{"compound": "Mo5V5W2", "space_group": "C2/m, monoclinic", "method": "r2SCAN", "plasma frequency [eV]": 5.67, "rms Fermi velocity [×10⁵ m/s]": 5.55, "resistivity times mean free path [×10⁻¹⁶ Ω m²]": 9.07, "lowest plasma frequency [eV]": 5.26, "highest plasma frequency [eV]": 5.99, "resistivity times mean free path along best axis [×10⁻¹⁶ Ω m²]": 8.22}
{"compound": "SnTi2", "space_group": "Pnma, orthorhombic", "method": "r2SCAN", "plasma frequency [eV]": 1.24, "rms Fermi velocity [×10⁵ m/s]": 1.49, "resistivity times mean free path [×10⁻¹⁶ Ω m²]": 52.9, "lowest plasma frequency [eV]": 1.10, "highest plasma frequency [eV]": 1.39, "resistivity times mean free path along best axis [×10⁻¹⁶ Ω m²]": 44.3}
{"compound": "Fe2Ni", "space_group": "Cmcm", "method": "r2SCAN", "plasma frequency [eV]": 6.50, "rms Fermi velocity [×10⁵ m/s]": 5.05, "resistivity times mean free path [×10⁻¹⁶ Ω m²]": 8.56, "lowest plasma frequency [eV]": 6.32, "highest plasma frequency [eV]": 6.72, "resistivity times mean free path along best axis [×10⁻¹⁶ Ω m²]": 7.05}
{"compound": "Ir3Ti5", "space_group": "P6_3/mcm, hexagonal", "method": "r2SCAN", "plasma frequency [eV]": 2.60, "rms Fermi velocity [×10⁵ m/s]": 1.97, "resistivity times mean free path [×10⁻¹⁶ Ω m²]": 16.4, "lowest plasma frequency [eV]": 1.79, "highest plasma frequency [eV]": 3.72, "resistivity times mean free path along best axis [×10⁻¹⁶ Ω m²]": 9.00}
{"compound": "LaAg2Zn4", "space_group": "I4/mmm", "method": "r2SCAN", "plasma frequency [eV]": 4.80, "rms Fermi velocity [×10⁵ m/s]": 7.30, "resistivity times mean free path [×10⁻¹⁶ Ω m²]": 16.2, "lowest plasma frequency [eV]": 4.45, "highest plasma frequency [eV]": 5.43, "resistivity times mean free path along best axis [×10⁻¹⁶ Ω m²]": 13.1}
{"compound": "VNi9Zn2", "space_group": "P4/mmm", "method": "r2SCAN", "plasma frequency [eV]": 3.05, "rms Fermi velocity [×10⁵ m/s]": 2.70, "resistivity times mean free path [×10⁻¹⁶ Ω m²]": 16.9, "lowest plasma frequency [eV]": 2.41, "highest plasma frequency [eV]": 3.33, "resistivity times mean free path along best axis [×10⁻¹⁶ Ω m²]": 14.2}
{"compound": "LaPPt", "space_group": "P6_3/mmc, hexagonal", "method": "r2SCAN", "plasma frequency [eV]": 2.10, "rms Fermi velocity [×10⁵ m/s]": 3.66, "resistivity times mean free path [×10⁻¹⁶ Ω m²]": 45.5, "lowest plasma frequency [eV]": 1.50, "highest plasma frequency [eV]": 2.34, "resistivity times mean free path along best axis [×10⁻¹⁶ Ω m²]": 38.7}
{"compound": "Y4Co3Al16", "space_group": "P4/mmm", "method": "r2SCAN", "plasma frequency [eV]": 2.65, "rms Fermi velocity [×10⁵ m/s]": 4.81, "resistivity times mean free path [×10⁻¹⁶ Ω m²]": 35.8, "lowest plasma frequency [eV]": 1.43, "highest plasma frequency [eV]": 3.08, "resistivity times mean free path along best axis [×10⁻¹⁶ Ω m²]": 27.2}